TASK on r²SCAN geometries run on GaN (P63mc) with Si on 2.78% of the Ga sites (1.2×10²¹ cm⁻³), periodic array of neutral dopants, at the undoped r2SCAN lattice, no spin-orbit coupling (remark: the same calculation in HSE06 missed its lab check) finished: computed ΔEg (undoped host, same electron density, jellium background) = -0.045 eV, increase in the absorption threshold energy on adding the same number of electrons to the undoped host in jellium = 1.480 eV, optical mass of the pristine host at the same free-electron density with compensating jellium = 0.444 m_0, bare free-carrier plasmon energy of the impurity-free host with the same number of added electrons in jellium = 1.95 eV
LAK on r²SCAN geometries run on Si3Ge (P-4m2) with Te on 12.5% of the Ge sites (1.5×10²¹ cm⁻³), ordered alloy, periodic array of neutral dopants, at the undoped r2SCAN lattice, no spin-orbit coupling (remark: the same calculation in HSE06 missed its lab check) finished: computed ΔEg (undoped host, same electron density, jellium background) = -0.006 eV
HSE06 on r²SCAN geometries run on Si (Fd-3m) with Sb on 0.781% of the Si sites (3.9×10²⁰ cm⁻³), periodic array of neutral dopants, at the undoped r2SCAN lattice, no spin-orbit coupling (remark: this method missed its lab check) finished: computed ΔEg (undoped host, same electron density, jellium background) = -0.014 eV, optical mass of the pristine host at the same free-electron density with compensating jellium = 0.332 m_0, bare free-carrier plasmon energy of the impurity-free host with the same number of added electrons in jellium = 1.27 eV
TASK on r²SCAN geometries run on InAs (F-43m) with Zn on 1.56% of the In sites (2.8×10²⁰ cm⁻³), periodic array of neutral dopants, at the undoped r2SCAN+rVV10 lattice, no spin-orbit coupling (remark: the same calculation in HSE06 missed its lab check) finished: computed band gap change of the undoped host at the same hole concentration in a jellium background = 0.006 eV, absorption-edge upshift ΔE (undoped host + jellium, same hole concentration p) = 0.251 eV, optical effective mass for the same hole doping modelled by a uniform neutralising background instead of dopants = 0.452 m_0, unscreened plasma energy of the undoped host at the same hole concentration with a jellium background = 0.920 eV
LAK on r²SCAN+rVV10 geometries run on 2H-WS2 (P63/mmc) substitutionally doped with arsenic to 7.7×10²⁰ cm⁻³ (2.08% of the sulfur sites), bulk layered crystal, periodic array of neutral dopants, at the undoped r2SCAN+rVV10 lattice, no spin-orbit coupling (remark: the same calculation in HSE06 missed its lab check) finished: computed band gap change of the undoped host at the same hole concentration in a jellium background = 0.003 eV, optical effective mass for the same hole doping modelled by a uniform neutralising background instead of dopants = 0.777 m_0, unscreened plasma energy of the undoped host at the same hole concentration with a jellium background = 1.17 eV
TASK on r²SCAN geometries run on GaAs (F-43m) with Mg replacing 3.7% of the Ga atoms (8.1×10²⁰ cm⁻³), periodic array of neutral dopants, at the undoped r2SCAN lattice, no spin-orbit coupling (remark: the same calculation in HSE06 missed its lab check) finished: computed band gap change of the undoped host at the same hole concentration in a jellium background = 0.009 eV, absorption-edge upshift ΔE (undoped host + jellium, same hole concentration p) = 0.473 eV, optical effective mass for the same hole doping modelled by a uniform neutralising background instead of dopants = 0.406 m_0, unscreened plasma energy of the undoped host at the same hole concentration with a jellium background = 1.66 eV
LAK on r²SCAN geometries run on InP (space group F-43m) doped with Si to 1.2×10²¹ cm⁻³ (6.25% substitution of In), periodic array of neutral dopants, at the undoped r2SCAN+rVV10 lattice, no spin-orbit coupling (remark: the same calculation in HSE06 missed its lab check) finished: computed ΔEg (undoped host, same electron density, jellium background) = -0.007 eV
TASK on r²SCAN+rVV10 geometries run on 2H-WS2 (P63/mmc) with N on 2.08% of the S sites (7.7×10²⁰ cm⁻³), bulk layered crystal, periodic array of neutral dopants, at the undoped r2SCAN+rVV10 lattice, no spin-orbit coupling (remark: the same calculation in HSE06 missed its lab check) finished: computed band gap change of the undoped host at the same hole concentration in a jellium background = 0.005 eV, optical effective mass for the same hole doping modelled by a uniform neutralising background instead of dopants = 0.761 m_0, unscreened plasma energy of the undoped host at the same hole concentration with a jellium background = 1.18 eV
r²SCAN run on InGaZnO4 (R3m) with Ta on 6.25% of the In sites (7.7×10²⁰ cm⁻³), crystal with Ga and Zn in separate layers, periodic array of neutral dopants, at the undoped r2SCAN lattice, no spin-orbit coupling (remark: the same calculation in HSE06 missed its lab check) finished: computed ΔEg (undoped host, same electron density, jellium background) = 0.000 eV, increase in the absorption threshold energy on adding the same number of electrons to the undoped host in jellium = 1.447 eV, optical mass of the pristine host at the same free-electron density with compensating jellium = 0.497 m_0, bare free-carrier plasmon energy of the impurity-free host with the same number of added electrons in jellium = 2.06 eV
HSE06 on r²SCAN geometries run on Cl-doped SnO2 (P42/mnm, 2.08% of O sites substituted, 1.1×10²¹ cm⁻³), periodic array of neutral dopants, at the undoped r2SCAN lattice, site symmetry mm2, no spin-orbit coupling (remark: this method missed its lab check; another form is close in energy, and other methods may prefer it) finished: computed ΔEg (undoped host, same electron density, jellium background) = -0.113 eV, increase in the absorption threshold energy on adding the same number of electrons to the undoped host in jellium = 1.437 eV, optical mass of the pristine host at the same free-electron density with compensating jellium = 0.377 m_0, bare free-carrier plasmon energy of the impurity-free host with the same number of added electrons in jellium = 2.05 eV
r²SCAN run on Si3Ge (P-4m2) with In on 2.08% of the Si sites (7.5×10²⁰ cm⁻³), ordered alloy, periodic array of neutral dopants, site beside 2 Si and 2 Ge, at the undoped r2SCAN lattice, site symmetry mm2, no spin-orbit coupling (remark: the same calculation in HSE06 missed its lab check; another form is close in energy, and other methods may prefer it) finished: computed band gap change of the undoped host at the same hole concentration in a jellium background = 0.016 eV, optical effective mass for the same hole doping modelled by a uniform neutralising background instead of dopants = 0.345 m_0, unscreened plasma energy of the undoped host at the same hole concentration with a jellium background = 1.74 eV
TASK on r²SCAN geometries run on GaN:Zn (P6₃mc) with [Zn] = 6.1×10²⁰ cm⁻³ (1.39% of Ga sites), periodic array of neutral dopants, at the undoped r2SCAN lattice, no spin-orbit coupling (remark: the same calculation in HSE06 missed its lab check) finished: computed band gap change of the undoped host at the same hole concentration in a jellium background = 0.018 eV, absorption-edge upshift ΔE (undoped host + jellium, same hole concentration p) = 0.193 eV, optical effective mass for the same hole doping modelled by a uniform neutralising background instead of dopants = 1.43 m_0, unscreened plasma energy of the undoped host at the same hole concentration with a jellium background = 0.767 eV
TASK on r²SCAN geometries run on R3m phase of InGaZnO4 with titanium impurities occupying 6.25% of the zinc lattice sites (7.7×10²⁰ per cm³), crystal with Ga and Zn in separate layers, periodic array of neutral dopants, at the undoped r2SCAN lattice, no spin-orbit coupling (remark: the same calculation in HSE06 missed its lab check) finished: computed ΔEg (undoped host, same electron density, jellium background) = -0.039 eV, increase in the absorption threshold energy on adding the same number of electrons to the undoped host in jellium = 1.337 eV, optical mass of the pristine host at the same free-electron density with compensating jellium = 0.503 m_0, bare free-carrier plasmon energy of the impurity-free host with the same number of added electrons in jellium = 2.05 eV
LAK on r²SCAN geometries run on GaAs (F-43m) with Cd replacing 3.7% of the Ga atoms (8.1×10²⁰ cm⁻³), periodic array of neutral dopants, at the undoped r2SCAN lattice, no spin-orbit coupling (remark: the same calculation in HSE06 missed its lab check) finished: computed band gap change of the undoped host at the same hole concentration in a jellium background = 0.000 eV, absorption-edge upshift ΔE (undoped host + jellium, same hole concentration p) = 0.453 eV, optical effective mass for the same hole doping modelled by a uniform neutralising background instead of dopants = 0.433 m_0, unscreened plasma energy of the undoped host at the same hole concentration with a jellium background = 1.61 eV
LAK on r²SCAN geometries run on indium-doped Si3Ge (P-4m2) containing 2.5×10²⁰ cm⁻³ of substitutional In_Ge (2.08% of that sublattice), ordered alloy, periodic array of neutral dopants, at the undoped r2SCAN lattice, no spin-orbit coupling (remark: the same calculation in HSE06 missed its lab check) finished: computed band gap change of the undoped host at the same hole concentration in a jellium background = 0.005 eV, optical effective mass for the same hole doping modelled by a uniform neutralising background instead of dopants = 0.331 m_0, unscreened plasma energy of the undoped host at the same hole concentration with a jellium background = 1.02 eV
HSE06 on r²SCAN geometries run on Zr-doped β-Ga2O3 (C2/m, 4.17% of Ga sites substituted, 1.6×10²¹ cm⁻³), periodic array of neutral dopants, site beside 6 O, at the undoped r2SCAN lattice, site symmetry m, no spin-orbit coupling (remark: this method missed its lab check) finished: computed ΔEg (undoped host, same electron density, jellium background) = -0.168 eV, increase in the absorption threshold energy on adding the same number of electrons to the undoped host in jellium = 1.290 eV, optical mass of the pristine host at the same free-electron density with compensating jellium = 0.450 m_0, bare free-carrier plasmon energy of the impurity-free host with the same number of added electrons in jellium = 2.20 eV
r²SCAN run on GaAs (F-43m) with Te replacing 3.12% of the As atoms (6.9×10²⁰ cm⁻³), periodic array of neutral dopants, at the undoped r2SCAN lattice, no spin-orbit coupling (remark: the same calculation in HSE06 missed its lab check) finished: computed ΔEg (undoped host, same electron density, jellium background) = -0.004 eV
HSE06 on r²SCAN geometries run on ZnO:Sb (P6₃mc) with [Sb] = 8.8×10²⁰ cm⁻³ (2.08% of Zn sites), periodic array of neutral dopants, at the undoped r2SCAN lattice, site symmetry 3m, no spin-orbit coupling (remark: this method missed its lab check; another form is close in energy, and other methods may prefer it) finished: computed ΔEg (undoped host, same electron density, jellium background) = -0.105 eV, increase in the absorption threshold energy on adding the same number of electrons to the undoped host in jellium = 1.056 eV, optical mass of the pristine host at the same free-electron density with compensating jellium = 0.411 m_0, bare free-carrier plasmon energy of the impurity-free host with the same number of added electrons in jellium = 1.72 eV
TASK on r²SCAN geometries run on Si:In (Fd-3m, 3.12 at.% substitutional, N_In = 1.5×10²¹ cm⁻³), periodic array of neutral dopants, at the undoped r2SCAN lattice, no spin-orbit coupling (remark: the same calculation in HSE06 missed its lab check) finished: computed band gap change of the undoped host at the same hole concentration in a jellium background = 0.034 eV, optical effective mass for the same hole doping modelled by a uniform neutralising background instead of dopants = 0.363 m_0, unscreened plasma energy of the undoped host at the same hole concentration with a jellium background = 2.42 eV
r²SCAN run on 3C-SiC (F-43m) with As on 0.926% of the C sites (4.5×10²⁰ cm⁻³), periodic array of neutral dopants, at the undoped r2SCAN lattice, no spin-orbit coupling (remark: the same calculation in HSE06 missed its lab check) finished: computed ΔEg (undoped host, same electron density, jellium background) = -0.004 eV, optical mass of the pristine host at the same free-electron density with compensating jellium = 0.326 m_0, bare free-carrier plasmon energy of the impurity-free host with the same number of added electrons in jellium = 1.38 eV
TASK on r²SCAN geometries run on SiGe (F-43m) with P replacing 0.926% of the Si atoms (2.2×10²⁰ cm⁻³), ordered alloy, periodic array of neutral dopants, at the undoped r2SCAN lattice, no spin-orbit coupling (remark: the same calculation in HSE06 missed its lab check) finished: computed ΔEg (undoped host, same electron density, jellium background) = -0.008 eV, optical mass of the pristine host at the same free-electron density with compensating jellium = 0.306 m_0, bare free-carrier plasmon energy of the impurity-free host with the same number of added electrons in jellium = 0.989 eV
TASK on r²SCAN geometries run on InP (F-43m) with Ge replacing 3.7% of the P atoms (7.3×10²⁰ cm⁻³), periodic array of neutral dopants, at the undoped r2SCAN+rVV10 lattice, no spin-orbit coupling (remark: the same calculation in HSE06 missed its lab check) finished: computed band gap change of the undoped host at the same hole concentration in a jellium background = 0.017 eV, absorption-edge upshift ΔE (undoped host + jellium, same hole concentration p) = 0.385 eV, optical effective mass for the same hole doping modelled by a uniform neutralising background instead of dopants = 0.503 m_0, unscreened plasma energy of the undoped host at the same hole concentration with a jellium background = 1.41 eV
HSE06 on r²SCAN geometries run on GaAs (F-43m) with Sn on 6.25% of the Ga sites (1.4×10²¹ cm⁻³), periodic array of neutral dopants, at the undoped r2SCAN lattice, no spin-orbit coupling (remark: this method missed its lab check) finished: computed ΔEg (undoped host, same electron density, jellium background) = -0.014 eV
LAK on r²SCAN+rVV10 geometries run on 2H-WSe2 (P63/mmc) with Nb on 3.12% of the W sites (5.0×10²⁰ cm⁻³), bulk layered crystal, periodic array of neutral dopants, at the undoped r2SCAN+rVV10 lattice, no spin-orbit coupling (remark: the same calculation in HSE06 missed its lab check) finished: computed band gap change of the undoped host at the same hole concentration in a jellium background = 0.001 eV